First-principles data

* NaBeH3 (Pnma, orthorhombic): DFT-HSE06 ΔEf -0.22 eV per atom
* In4SnS4 (Pa-3): r²SCAN+rVV10 ΔEf -0.65 eV per atom
* Rb2AlH5 (P4/mmm, tetragonal): DFT-r2SCAN ΔEf -0.31 eV per atom
* Au4Tl3 (R-3m, rhombohedral): DFT-r2SCAN ΔEf -0.02 eV per atom